DFT results

Task: estimate the r²SCAN+rVV10 result for a top Zr atom (originally bonded to 6 F; already out on the surface, 6.4 Å from its lattice site) carrying 3 acnac (the surface has 3 F fewer; acnac = 4-iminopent-2-en-2-olate) on fluorinated monoclinic ZrO2(-111), with 18.0 F per nm² (in a rebuilt form of the surface, 1.33 nm² cell) (remark: crowded by its periodic images; includes a rearrangement of the surface; the surface has many rebuilt forms, and lower ones may exist; the surface is metastable, as it has a lower form).
Answer: Bader partial charge on the zirconium atom 2.70 e, combined Bader charge of the ligands -1.65 e, displacement of the Zr atom away from the surface 0.05 Å, shortest bond distance from the Zr atom to the surface 2.19 Å and number of surface bonds retained by the Zr atom 2

Q: What does rev-vdW-DF2 give for the band of the N-H stretch of weakly hydrogen-bonded NH bonded to two Si (2 modes per cell) at the reacting site before the step N-H* + SiHCl3 → N-SiHCl2* + HCl on β-Si3N4(0001) covered with NH2 (6.0 nm⁻²) and NH (6.0 nm⁻²) (1.5 nm² per periodic cell)?
A: The average length of the stretching bonds is 1.032 Å.

Q: What does HSE06 give for the Y-F pair (YHf–FO) in o-HfO2 (space group Pca2_1) (charge -1, spin 1/2, on the O site with 3 Hf at a mean 2.10 Å, about C1 symmetry, nucleus: O with 3 Hf at 2.05 to 2.17 Å and 1 Y at 2.91 Å, 2.17 Å from the atom with the most spin) (remark: this charge is never the stable one; the electron may be partly the host's own)?
A: The p-orbital spin population in the atom's PAW sphere is 0.022 electrons.

Task: estimate the PBEsol on HSE06 geometries result for the Zn-Fe pair (ZnGa–FeGa) in wurtzite GaN (charge 0, spin 2, about C1 symmetry, nucleus: Ga with 4 N at 1.94 to 1.96 Å, 3.2 Å from the atom with the most spin).
Answer: e²qQ/h for ⁶⁹Ga 8.09 MHz and Voronoi spin population of the atom 0.019 electrons